How well do first-principles methods describe LiSrN (P42/mmc)?

Lattice constant c. Calculations give 7.094 Å with PBE and 7.052 Å with r2SCAN. Measurements give 7.085 Å.

Lattice constant a. Calculations give 3.925 Å with PBE and 3.923 Å with r2SCAN. Measurements give 3.924 Å.